DFT results

bare Au(111) surface, ordered monolayer of the alcohol C18H38O (R-OH → RO* + ½ H2, R = octadecyl), areal density 4.58 nm⁻², 1-molecule supercell
functional: rev-vdW-DF2
remark: not checked against measurements; without the herringbone reconstruction
reaction energy per molecule (from the uncoated surface and the gas, negative if favourable): -0.65 eV
reaction energy per area (from the uncoated surface and the gas, negative if favourable): -3.0 eV/nm²
work function of the uncoated surface: 5.44 eV

adsorbate-free GaN(10-10), ordered monolayer of the sulfonic acid C18H38O3S (R-SO3H → RSO3* + H*, R = octadecyl, H* on a surface anion), areal density 2.43 nm⁻², 2-molecule supercell
functional: optB88-vdW on rev-vdW-DF2 geometries
remark: not checked against measurements
reaction energy per molecule (from the uncoated surface and the gas, negative if favourable): -5.85 eV

adsorbate-free AlN(10-10), ordered monolayer of the alcohol C8H18O (R-OH → RO* + H*, R = octyl, H* on a surface anion), areal density 2.59 nm⁻², 2-molecule supercell
functional: r²SCAN+rVV10 on rev-vdW-DF2 geometries
remark: not checked against measurements
reaction energy per molecule (from the uncoated surface and the gas, negative if favourable): -3.93 eV

bare Ir(111) surface, ordered monolayer of the phosphonic acid C18H39O3P (R-PO(OH)2 → RPO3H* + ½ H2, R = octadecyl), areal density 5.24 nm⁻², 1-molecule supercell
functional: r²SCAN+rVV10 on rev-vdW-DF2 geometries
remark: not checked against measurements; a thicker slab probably binds a little more strongly
reaction energy per molecule (from the uncoated surface and the gas, negative if favourable): -2.82 eV